With HSE06 on r2SCAN geometries, we obtain for a Zn atom (neighbours O at 1.94, 1.97, 2.02 and 2.06 Å; H at 1.81 Å; nearest metal Ga at 2.85 Å; 1.81 Å from the defect) at interstitial H (charge 0; as H on metal; nearest metals Zn at 1.8 Å, Zn at 1.9 Å, Ga at 2.5 Å, Zn at 2.8 Å and Ga at 3.2 Å) in a-InGaZnO4 model prepared by cooling at 3 K/ps (remark: a learned potential made the glass; the structure isn't a minimum in HSE06; this form is never the stable one in HSE06) a local s spin magnetization inside the PAW sphere of -0.016 electrons, a p component of the local spin magnetization in the PAW sphere of -0.006 electrons and a n_d↑ − n_d↓ in the atom's PAW sphere of 0.068 electrons.

With r2SCAN, we obtain for an O atom (neighbours Zn at 1.98 Å (which has 4 O), In at 2.06 Å (4 O), In at 2.18 Å (6 O), In at 2.20 Å (6 O); 3.22 Å from the defect) at an O vacancy (charge +1; the missing O was bonded to 3 In and 1 Zn; nearest metals Zn at 2.0 Å, In at 2.1 Å, In at 2.5 Å, In at 3.0 Å and Zn at 3.6 Å) in amorphous multicomponent oxide with In, Ga and Zn cations in a mole ratio of 4:2:3 (remark: a learned potential made the glass; it may ionize in a larger cell; this form is never the stable one in HSE06) a local s spin magnetization inside the PAW sphere of 0.004 electrons and a p component of the local spin magnetization in the PAW sphere of 0.033 electrons.

With HSE06 on r2SCAN geometries, we obtain for an In atom (neighbours O at 2.12, 2.14, 2.22, 2.24, 2.31 and 2.44 Å; nearest metal In at 3.10 Å; 4.93 Å from the defect) at an O vacancy (charge +1; the missing O was bonded to 1 In and 2 Ga; nearest metals Ga at 1.7 Å, Ga at 1.7 Å, In at 2.6 Å, In at 3.6 Å and In at 3.9 Å) in amorphous In-Ga-O with In:Ga = 1:1 (remark: a learned potential made the glass; this form is never the stable one in HSE06) a local s spin magnetization inside the PAW sphere of 0.005 electrons, a p component of the local spin magnetization in the PAW sphere of 0.002 electrons and a n_d↑ − n_d↓ in the atom's PAW sphere of 0.001 electrons.

Calculations on an O atom (neighbours Ga at 1.81 Å (which has 3 O), Ga at 1.83 Å (4 O), In at 2.18 Å (6 O); 3.02 Å from the defect) at an O vacancy (charge +1; the missing O was bonded to 1 Ga and 3 Zn; nearest metals Ga at 1.8 Å, Zn at 1.9 Å, Zn at 2.4 Å, Zn at 2.4 Å and Zn at 3.3 Å) in amorphous multicomponent oxide with In, Ga and Zn cations in a mole ratio of 2:1:3 with LAK on r2SCAN geometries (remark: a learned potential made the glass; it may ionize in a larger cell; this form is never the stable one in HSE06) yield a local s spin magnetization inside the PAW sphere of 0.003 electrons and a p component of the local spin magnetization in the PAW sphere of 0.050 electrons.

Calculations on a Zn atom (neighbours O at 1.94, 2.00, 2.02 and 2.03 Å; nearest metal Zn at 2.78 Å; 4.99 Å from the defect) at an O vacancy holding one H (charge 0; as H on metal; the missing O was bonded to 1 Ga and 3 Zn; nearest metals Ga at 1.9 Å, Zn at 2.4 Å, Zn at 2.6 Å, Ga at 2.8 Å and Zn at 2.9 Å) in amorphous Ga-Zn-O with Ga:Zn = 1:1 with HSE06 on r2SCAN geometries (remark: a learned potential made the glass; this form is never the stable one in HSE06) yield a local s spin magnetization inside the PAW sphere of -0.001 electrons, a p component of the local spin magnetization in the PAW sphere of 0.004 electrons and a n_d↑ − n_d↓ in the atom's PAW sphere of 0.008 electrons.

Calculations on a Ga atom (neighbours O at 1.86, 1.92, 1.92 and 1.94 Å; nearest metal Ga at 2.83 Å; 2.12 Å from the defect) at an O vacancy (charge +1; the missing O was bonded to 3 Ga and 1 Zn; nearest metals Ga at 1.7 Å, Ga at 2.1 Å, Ga at 2.1 Å, Zn at 2.7 Å and Ga at 3.5 Å) in amorphous Ga-Zn-O with Ga:Zn = 5:1 with r2SCAN (remark: a learned potential made the glass; this form is never the stable one in HSE06) yield a local s spin magnetization inside the PAW sphere of 0.012 electrons, a p component of the local spin magnetization in the PAW sphere of 0.035 electrons and a n_d↑ − n_d↓ in the atom's PAW sphere of 0.015 electrons.

With LAK on r2SCAN geometries, we obtain for an O atom (neighbours Ga at 1.84 Å (which has 4 O), Zn at 1.92 Å (4 O), Zn at 1.94 Å (4 O); H at 2.15 Å; 2.15 Å from the defect) at interstitial H (charge 0; as H on metal; nearest metals Zn at 1.7 Å, Ga at 2.0 Å, Zn at 2.3 Å, Ga at 2.5 Å and Ga at 3.4 Å) in amorphous In-Ga-Zn oxide (In:Ga:Zn = 1:1:2) (remark: a learned potential made the glass; the structure isn't a minimum in HSE06; this form is never the stable one in HSE06) a local s spin magnetization inside the PAW sphere of 0.008 electrons and a p component of the local spin magnetization in the PAW sphere of 0.201 electrons.

With r2SCAN, we obtain for an O atom (neighbours Zn at 1.95 Å (which has 4 O), Ga at 1.97 Å (6 O), Zn at 2.03 Å (4 O), In at 2.24 Å (6 O); 2.54 Å from the defect) at interstitial H (charge 0; as H on metal; nearest metals Zn at 2.0 Å, Zn at 2.1 Å, Ga at 2.8 Å, Zn at 2.9 Å and Ga at 3.0 Å) in amorphous multicomponent oxide with In, Ga and Zn cations in a mole ratio of 2:2:1 (remark: a learned potential made the glass; this form is never the stable one in HSE06) a local s spin magnetization inside the PAW sphere of 0.004 electrons and a p component of the local spin magnetization in the PAW sphere of 0.052 electrons.

Calculations on an O atom (neighbours Zn at 1.95 Å (which has 4 O), In at 2.14 Å (5 O), In at 2.17 Å (5 O), In at 2.33 Å (6 O); 2.84 Å from the defect) at an O vacancy (charge +1; the missing O was bonded to 3 In and 1 Zn; nearest metals In at 2.1 Å, In at 2.3 Å, Zn at 2.6 Å, In at 2.7 Å and Zn at 2.9 Å) in amorphous In-Ga-Zn oxide (In:Ga:Zn = 3:1:1) with HSE06 on r2SCAN geometries (remark: a learned potential made the glass; it may ionize in a larger cell; this form is never the stable one in HSE06) yield a local s spin magnetization inside the PAW sphere of 0.014 electrons and a p component of the local spin magnetization in the PAW sphere of 0.041 electrons.

With LAK on r2SCAN geometries, we obtain for a Zn atom (neighbours O at 1.96, 2.03 and 2.06 Å; nearest metal Zn at 2.55 Å; 4.14 Å from the defect) at an O vacancy holding one H (charge 0; as H on metal; the missing O was bonded to 1 Ga and 2 Zn; nearest metals Ga at 1.6 Å, Zn at 2.1 Å, Zn at 2.9 Å, Zn at 3.1 Å and Zn at 3.5 Å) in amorphous Ga-Zn-O with Ga:Zn = 1:5 (remark: a learned potential made the glass; this form is never the stable one in HSE06) a local s spin magnetization inside the PAW sphere of 0.058 electrons, a p component of the local spin magnetization in the PAW sphere of 0.055 electrons and a n_d↑ − n_d↓ in the atom's PAW sphere of 0.011 electrons.

With r2SCAN, we obtain for an In atom (neighbours O at 2.09, 2.09, 2.10 and 2.14 Å; nearest metal In at 3.01 Å; 2.12 Å from the defect) at an O vacancy (charge +1; the missing O was bonded to 4 In; nearest metals In at 1.9 Å, In at 2.1 Å, In at 2.1 Å, In at 2.5 Å and Zn at 3.2 Å) in amorphous multicomponent oxide with In, Ga and Zn cations in a mole ratio of 5:1:3 (remark: a learned potential made the glass; the structure isn't a minimum in HSE06; it may ionize in a larger cell; this form is never the stable one in HSE06) a local s spin magnetization inside the PAW sphere of 0.019 electrons, a p component of the local spin magnetization in the PAW sphere of 0.022 electrons and a n_d↑ − n_d↓ in the atom's PAW sphere of 0.010 electrons.

Calculations on an In atom (neighbours O at 2.07, 2.08, 2.14, 2.15 and 2.17 Å; nearest metal Zn at 2.94 Å; 4.42 Å from the defect) at an O vacancy (charge +1; the missing O was bonded to 1 In and 3 Zn; nearest metals Zn at 1.9 Å, Zn at 2.5 Å, In at 2.5 Å, Zn at 2.7 Å and Zn at 3.0 Å) in amorphous In-Zn oxide (In:Zn = 1:2) with HSE06 on r2SCAN geometries (remark: a learned potential made the glass; this form is never the stable one in HSE06) yield a local s spin magnetization inside the PAW sphere of 0.000 electrons, a p component of the local spin magnetization in the PAW sphere of -0.001 electrons and a n_d↑ − n_d↓ in the atom's PAW sphere of 0.001 electrons.

With r2SCAN, we obtain for an O atom (neighbours Ga at 1.84 Å (which has 3 O), Ga at 1.84 Å (4 O), Zn at 1.97 Å (4 O); 3.09 Å from the defect) at an O vacancy (charge +1; the missing O was bonded to 2 Ga and 2 Zn; nearest metals Ga at 1.8 Å, Zn at 1.9 Å, Ga at 2.4 Å, Zn at 2.4 Å and Ga at 3.5 Å) in amorphous In-Ga-Zn oxide (In:Ga:Zn = 1:3:6) (remark: a learned potential made the glass; this form is never the stable one in HSE06) a local s spin magnetization inside the PAW sphere of 0.004 electrons and a p component of the local spin magnetization in the PAW sphere of 0.068 electrons.

Calculations on an In atom (neighbours O at 2.04, 2.08, 2.08 and 2.14 Å; nearest metal In at 3.24 Å; 4.4 Å from the defect) at an O vacancy (charge +1; the missing O was bonded to 1 In, 1 Ga and 2 Zn; nearest metals In at 1.8 Å, Zn at 2.2 Å, Zn at 2.6 Å, Ga at 3.0 Å and Ga at 3.6 Å) in amorphous In-Ga-Zn oxide (In:Ga:Zn = 3:1:2) with r2SCAN (remark: a learned potential made the glass; this form is never the stable one in HSE06) yield a local s spin magnetization inside the PAW sphere of 0.002 electrons, a p component of the local spin magnetization in the PAW sphere of 0.001 electrons and a n_d↑ − n_d↓ in the atom's PAW sphere of 0.000 electrons.

With HSE06 on r2SCAN geometries, we obtain for a Ga atom (neighbours O at 1.83, 1.85, 1.86 and 1.87 Å; nearest metal Ga at 3.09 Å; 4.55 Å from the defect) at an O vacancy (charge +1; the missing O was bonded to 3 Ga; nearest metals Ga at 1.6 Å, Ga at 1.9 Å, Ga at 2.3 Å, Ga at 3.0 Å and Ga at 3.7 Å) in amorphous Ga2O3 (remark: a learned potential made the glass; this form is never the stable one in HSE06) a local s spin magnetization inside the PAW sphere of 0.002 electrons, a p component of the local spin magnetization in the PAW sphere of 0.003 electrons and a n_d↑ − n_d↓ in the atom's PAW sphere of 0.001 electrons.

With r2SCAN, we obtain for an O atom (neighbours Ga at 1.84 Å (which has 3 O), In at 2.12 Å (4 O), In at 2.24 Å (6 O); 3.06 Å from the defect) at an O vacancy (charge +1; the missing O was bonded to 2 In, 1 Ga and 1 Zn; nearest metals Ga at 1.8 Å, Zn at 1.9 Å, In at 2.7 Å, In at 2.8 Å and Zn at 3.3 Å) in amorphous In-Ga-Zn oxide (In:Ga:Zn = 2:1:2) (remark: a learned potential made the glass; this form is never the stable one in HSE06) a local s spin magnetization inside the PAW sphere of 0.004 electrons and a p component of the local spin magnetization in the PAW sphere of 0.054 electrons.

With LAK on r2SCAN geometries, we obtain for an In atom (neighbours O at 2.06, 2.11, 2.14, 2.16 and 2.22 Å; nearest metal In at 2.95 Å; 2.22 Å from the defect) at an O vacancy (charge +1; the missing O was bonded to 2 In and 2 Ga; nearest metals Ga at 1.8 Å, In at 2.1 Å, In at 2.2 Å, Ga at 2.5 Å and Ga at 3.8 Å) in amorphous In-Ga oxide (In:Ga = 1:2) (remark: a learned potential made the glass; this form is never the stable one in HSE06) a local s spin magnetization inside the PAW sphere of 0.002 electrons, a p component of the local spin magnetization in the PAW sphere of 0.003 electrons and a n_d↑ − n_d↓ in the atom's PAW sphere of 0.006 electrons.

Calculations on a Ga atom (neighbours O at 1.84, 1.88 and 1.89 Å; H at 1.58 Å; nearest metal Ga at 2.77 Å; 1.58 Å from the defect) at an O vacancy holding one H (charge 0; as H on metal; the missing O was bonded to 1 In and 2 Ga; nearest metals Ga at 1.8 Å, Ga at 2.0 Å, In at 2.1 Å, Ga at 3.6 Å and Ga at 3.6 Å) in amorphous In-Ga oxide (In:Ga = 1:5) with HSE06 on r2SCAN geometries (remark: a learned potential made the glass; it may ionize in a larger cell; this form is never the stable one in HSE06) yield a local s spin magnetization inside the PAW sphere of 0.008 electrons, a p component of the local spin magnetization in the PAW sphere of 0.012 electrons and a n_d↑ − n_d↓ in the atom's PAW sphere of 0.005 electrons.

With HSE06 on r2SCAN geometries, we obtain for a Zn atom (neighbours O at 1.96, 1.96, 2.02 and 2.06 Å; nearest metal Zn at 2.79 Å; 4.03 Å from the defect) at an O vacancy (charge +1; the missing O was bonded to 2 Ga and 1 Zn; nearest metals Zn at 1.8 Å, Ga at 1.9 Å, Ga at 2.3 Å, Zn at 2.8 Å and Ga at 3.4 Å) in amorphous Ga-Zn oxide (Ga:Zn = 1:2) (remark: a learned potential made the glass; it may ionize in a larger cell; this form is never the stable one in HSE06) a local s spin magnetization inside the PAW sphere of 0.005 electrons, a p component of the local spin magnetization in the PAW sphere of 0.002 electrons and a n_d↑ − n_d↓ in the atom's PAW sphere of 0.002 electrons.

With HSE06 on r2SCAN geometries, we obtain for an O atom (neighbours Zn at 1.96 Å (which has 4 O), Zn at 2.01 Å (4 O), In at 2.10 Å (5 O), In at 2.23 Å (5 O); 2.5 Å from the defect) at interstitial H (charge 0; as H on metal; nearest metals Zn at 1.8 Å, Zn at 2.0 Å, In at 2.4 Å, Zn at 2.6 Å and In at 3.0 Å) in amorphous In-Ga-Zn oxide (In:Ga:Zn = 1:1:4) (remark: a learned potential made the glass; the structure isn't a minimum in HSE06; this form is never the stable one in HSE06) a local s spin magnetization inside the PAW sphere of 0.003 electrons and a p component of the local spin magnetization in the PAW sphere of 0.058 electrons.

With LAK on r2SCAN geometries, we obtain for an In atom (neighbours O at 2.04, 2.06, 2.07 and 2.07 Å; nearest metal In at 3.42 Å; 2.53 Å from the defect) at an O vacancy (charge +1; the missing O was bonded to 2 In and 1 Ga; nearest metals Ga at 1.8 Å, In at 2.5 Å, In at 2.6 Å, Ga at 2.9 Å and In at 3.6 Å) in amorphous In-Ga-O with In:Ga = 3:1 (remark: a learned potential made the glass; it may ionize in a larger cell; this form is never the stable one in HSE06) a local s spin magnetization inside the PAW sphere of 0.002 electrons, a p component of the local spin magnetization in the PAW sphere of 0.001 electrons and a n_d↑ − n_d↓ in the atom's PAW sphere of 0.005 electrons.

With r2SCAN, we obtain for an In atom (neighbours O at 2.07, 2.11, 2.16, 2.20 and 2.46 Å; nearest metal In at 3.05 Å; 2.33 Å from the defect) at an O vacancy (charge +1; the missing O was bonded to 4 In; nearest metals In at 2.2 Å, In at 2.3 Å, In at 2.5 Å, In at 2.7 Å and Ga at 3.3 Å) in amorphous multicomponent oxide with In, Ga and Zn cations in a mole ratio of 4:1:1 (remark: a learned potential made the glass; it may ionize in a larger cell; this form is never the stable one in HSE06) a local s spin magnetization inside the PAW sphere of 0.042 electrons, a p component of the local spin magnetization in the PAW sphere of 0.027 electrons and a n_d↑ − n_d↓ in the atom's PAW sphere of 0.007 electrons.

With r2SCAN, we obtain for an O atom (neighbours Zn at 1.91 Å (which has 3 O), Zn at 1.98 Å (4 O), Zn at 1.98 Å (4 O), Zn at 2.07 Å (4 O); 3.52 Å from the defect) at an O vacancy (charge +1; the missing O was bonded to 1 In and 2 Zn; nearest metals Zn at 1.9 Å, Zn at 1.9 Å, In at 2.3 Å, Zn at 2.8 Å and Zn at 3.1 Å) in amorphous In-Ga-Zn oxide (In:Ga:Zn = 5:1:6) (remark: a learned potential made the glass; it may ionize in a larger cell; this form is never the stable one in HSE06) a local s spin magnetization inside the PAW sphere of 0.003 electrons and a p component of the local spin magnetization in the PAW sphere of 0.031 electrons.

Calculations on an O atom (neighbours In at 2.14 Å (which has 6 O), Zn at 2.15 Å (5 O), In at 2.17 Å (6 O), In at 2.18 Å (4 O); 2.97 Å from the defect) at an O vacancy holding one H (charge 0; as H on metal; the missing O was bonded to 4 In; nearest metals In at 1.9 Å, In at 2.3 Å, Zn at 2.6 Å, In at 2.8 Å and In at 2.9 Å) in amorphous In-Ga-Zn oxide (In:Ga:Zn = 10:1:1) with LAK on r2SCAN geometries (remark: a learned potential made the glass; it may ionize in a larger cell; this form is never the stable one in HSE06) yield a local s spin magnetization inside the PAW sphere of 0.005 electrons and a p component of the local spin magnetization in the PAW sphere of 0.061 electrons.

With r2SCAN, we obtain for an O atom (neighbours Zn at 1.97 Å (which has 4 O), In at 2.26 Å (5 O), In at 2.26 Å (4 O), In at 2.27 Å (6 O); 3.41 Å from the defect) at an O vacancy (charge +1; the missing O was bonded to 2 In and 1 Ga; nearest metals In at 1.9 Å, Ga at 2.2 Å, In at 2.2 Å, Zn at 3.8 Å and In at 3.9 Å) in amorphous multicomponent oxide with In, Ga and Zn cations in a mole ratio of 2:1:1 (remark: a learned potential made the glass; this form is never the stable one in HSE06) a local s spin magnetization inside the PAW sphere of 0.003 electrons and a p component of the local spin magnetization in the PAW sphere of 0.051 electrons.

Calculations on an H atom (neighbours Zn at 1.71 Å (which has 4 O), Ga at 1.91 Å (5 O); nearest O at 2.35 and 2.36 Å) with the most spin in its sphere at interstitial H (charge 0; as H on metal; nearest metals Zn at 1.7 Å, Ga at 1.9 Å, Ga at 2.6 Å, Zn at 2.8 Å and Ga at 3.4 Å) in amorphous Ga-Zn-O with Ga:Zn = 2:1 with LAK on r2SCAN geometries (remark: a learned potential made the glass; the structure isn't a minimum in HSE06; this form is never the stable one in HSE06) yield a local s spin magnetization inside the PAW sphere of 0.229 electrons.